First-principles data

compound & symmetry & theory & enthalpy of formation [eV atom⁻¹] \\
\hline
HfGe$_2$TiO$_8$ & #44 & r2SCAN meta-GGA & -2.60 \\
Cs$_3$RbCu$_2$P$_2$ & #6 & HSE06 hybrid DFT & -0.33 \\